Formula; Space group; Case; Theory; Remark; Result
LaScIn; P4/nmm; -; r2SCAN+SOC; -; electronic density of states near the Fermi level (within about 0.2 eV) 1.517 states/eV per atom
NbTa2CN2; Cm; Hf_Ta (site 2 of 4), 1 in every 12 substituted; PBEsol; -; substitution energy 0.26 eV
IrMo5V6; Immm; neutral Mo_V (8-fold site), 24-atom simulation cell, with respect to the elemental phases; r²SCAN; -; E_form 0.40 eV
In2GaTe2Se; I4mm; neutral Ga vacancy, 30-atom cell; r²SCAN; -; "mean outward NN displacement Δr around the defect 0.056 angstrom; largest displacement magnitude among host-lattice atoms 0.157 angstrom"
AlInMg; I4mm; neutral V_Al, 27-site supercell; r2SCAN+D3(BJ); -; electronic density of states near the Fermi level (within about 0.4 eV) 0.399 states/eV per atom
RuWTi2(110) surface; P4/mmm; 8.7 Å thick film; PBEsol; -; surface energy γ 2.86 J m-2
MoW2(101) surface; I4/mmm; 11.9 Å thick film; HSE06; -; calculated energy gap 0.00 eV
Pt5S4Se3Te3; P1; As_S (site 4 of 4), 1 in every 8 substituted; r2SCAN+D3(BJ); -; substitution energy 0.32 eV
In2AgNi(010) surface; Imm2; 8.6 Å thick film; HSE06; -; calculated energy gap 0.00 eV
GaInS2; I4/mcm; -; PBEsol; -; average volume per atom 22.3 Å³/atom
Ba2PrSbO6; R-3; -; r²SCAN; -; max. atomic spin moment ms 1.825 Bohr magnetons
Ru5Mo3; P-6m2; -; r²SCAN; -; "cell length a 2.741 angstrom; c-axis lattice parameter 17.54 angstrom"
delafossite ScCuO2; R-3m; Nb substituting for Sc, 1 in 7; r²SCAN; doubtful; "total spin magnetic moment of the cell 1.999 Bohr magnetons; max. atomic spin moment ms 1.316 Bohr magnetons"
SnLaMg2Ge(100) surface; I4mm; 11.0 Å thick film; r²SCAN; -; calculated energy gap 0.00 eV
AgBa5; P4/mmm; Mg_Ag, 1 in every 4 substituted; r²SCAN; -; electronic density of states near the Fermi level (within about 0.4 eV) 1.393 states/eV per atom
AuMgBa(101) surface; P4/nmm; 15.9 Å thick film; r2SCAN+SOC; -; electronic density of states near the Fermi level (within about 0.2 eV) 0.705 states/eV per atom